Calculated properties

HSE06 hybrid DFT gives P in an interstitial position (P_i) in ScAl7N8 in No. 8 (alloy with an ordered atomic arrangement) (remark: the guest may have taken a host atom's site; this charge state isn't settled) a distance from the P atom to its nearest neighbour, N (charge +5) of 1.66 Å and a distance from the P atom to its nearest neighbour, Al (charge -3) of 2.20 Å.
r2SCAN meta-GGA gives interstitial P in GaAl7N8 in Cm (an ordered alloy) (remark: this charge state isn't settled) a distance from the P atom to its nearest neighbour, N (charge +5) of 1.65 Å, a distance from the P atom to its nearest neighbour, N (charge +3) of 1.72 Å, a distance from the P atom to its nearest neighbour, N (charge 0) of 1.62 Å and a distance from the P atom to its nearest neighbour, N (charge -1) of 1.70 Å.